DFT results

Crystal & Symmetry & Case & Method & Remark & Result \\
\hline
CoCu6 & R-3m & Ag substituting for Cu (site 1 of 3), 16.7% Ag & AM05 & - & density of states within about 0.4 eV of the Fermi level 0.523 states/eV per atom; spin polarisation near the Fermi level -40.95 %; net spin moment of the cell 1.551 μB; largest spin moment on one atom 1.556 μB \\
W$_2$IrCo & #123 & neutral Ir-on-Co antisite defect (IrCo), 32-atom host supercell & HSE03 & - & density of states within about 0.4 eV of the Fermi level 0.399 states/eV per atom \\
MoCo3Si5 & I-4m2 & neutral Si-on-Co antisite (next to 8 Si), 36-atom cell & PBEsol & - & density of states within about 0.4 eV of the Fermi level 0.349 states/eV per atom \\
La$_2$Ni$_4$GeP$_3$ & #35 & Sb incorporated on the P sublattice (SbP) (site 3 of 3), on 1 of 9 sublattice sites & GAM & - & density of states within about 0.4 eV of the Fermi level 0.529 states/eV per atom \\
Mg$_2$ScPd$_2$ & #164 & Ag incorporated on the Mg sublattice (AgMg), on 1 of 12 sublattice sites & r²SCAN & - & density of states within about 0.4 eV of the Fermi level 0.506 states/eV per atom \\
FeCuIr$_4$Al$_8$ & #47 & - & OFR2 & - & density of states within about 0.4 eV of the Fermi level 0.385 states/eV per atom \\
ScPdCuSn & #216 & Al incorporated on the Sn sublattice (AlSn), on 1 of 8 sublattice sites & r²SCAN & - & density of states within about 0.4 eV of the Fermi level 0.367 states/eV per atom \\
ordered Ta$_{0.5}$Nb$_{0.5}$ & #227 & Hf incorporated on the Nb sublattice (HfNb), on 1 of 16 sublattice sites & r2SCAN+SOC & - & density of states within about 0.4 eV of the Fermi level 1.365 states/eV per atom \\
Zr$_5$TiN$_6$ & #164 & Hf incorporated on the Ti sublattice (HfTi), on 1 of 4 sublattice sites & PBEsol & - & density of states within about 0.4 eV of the Fermi level 0.330 states/eV per atom \\
ZrPtIn & #216 & Ni incorporated on the Pt sublattice (NiPt), on 1 of 8 sublattice sites & HSE06 & doubtful: the average over energy may be far from the value at the Fermi level itself, and can even change the other way & density of states within about 0.4 eV of the Fermi level 1.034 states/eV per atom \\
NbRhPtPd & #119 & Ir incorporated on the Rh sublattice (IrRh), 20% Ir substitution & r²SCAN & - & density of states within about 0.4 eV of the Fermi level 0.622 states/eV per atom \\
Ta2NbWRu2 & Cmmm & - & r²SCAN & - & density of states within about 0.4 eV of the Fermi level 0.697 states/eV per atom \\
Mg$_2$TiSn & #123 & - & PBEsol & - & density of states within about 0.4 eV of the Fermi level 0.658 states/eV per atom \\
HfTaTi2Se8 & Cm & neutral H interstitial, 36-atom cell & r²SCAN & - & density of states within about 0.4 eV of the Fermi level 0.395 states/eV per atom \\
Y$_3$AlO & #221 & Lu incorporated on the Y sublattice (LuY), on 1 of 24 sublattice sites & HSE06 & - & density of states within about 0.4 eV of the Fermi level 0.509 states/eV per atom \\
Sr$_2$CaPt$_7$Al$_2$ & #166 & Cd incorporated on the Al sublattice (CdAl), 25% Cd substitution & r²SCAN & - & density of states within about 0.4 eV of the Fermi level 0.414 states/eV per atom \\
TaMo$_{15}$ & #221 & W incorporated on the Mo sublattice (WMo) (site 2 of 4), on 1 of 30 sublattice sites & r2SCAN+SOC & - & density of states within about 0.4 eV of the Fermi level 0.541 states/eV per atom \\
Nb$_2$MoReSe$_8$ & #25 & - & r2SCAN+SOC & - & density of states within about 0.4 eV of the Fermi level 0.467 states/eV per atom \\
TiTa$_2$W$_3$ & #123 & - & r²SCAN & - & density of states within about 0.4 eV of the Fermi level 1.027 states/eV per atom \\
In$_3$Ga$_3$P$_2$Sb$_4$ & #8 & Pb incorporated on the In sublattice (PbIn) (site 1 of 3), on 1 of 9 sublattice sites & HSE06 & - & density of states within about 0.4 eV of the Fermi level 0.110 states/eV per atom \\
WCr$_5$ & #2 & - & WC & - & density of states within about 0.4 eV of the Fermi level 0.781 states/eV per atom \\
Ca$_2$AgGa$_3$Al$_4$ & #21 & Si incorporated on the Ga sublattice (SiGa) (4-fold site), on 1 of 9 sublattice sites & r²SCAN & - & density of states within about 0.4 eV of the Fermi level 0.240 states/eV per atom \\
Fr$_2$KCdF$_6$ & #87 & S incorporated on the F sublattice (SF) (site 1 of 2), on 1 of 18 sublattice sites & HSE06 & doubtful: the average over energy may be far from the value at the Fermi level itself, and can even change the other way & density of states within about 0.4 eV of the Fermi level 0.451 states/eV per atom \\
L12 Ni$_3$Ge & - & - & LDA & - & density of states within about 0.4 eV of the Fermi level 0.699 states/eV per atom \\